Within hybrid DFT (HSE06), the Cu$_{3}$Mg$_{2}$P (10$\bar{1}$0) surface (No. 194) (film 8.6 angstroms in thickness) is found to have a near-Fermi-level density of states (DOS, window half-width ≈ 0.2 eV) of 0.102 states/eV per atom.